Computed values

InNp₂F₈ (C2/m) / r²SCAN / DOS at the Fermi level (SOC included) 0.80 per eV per atom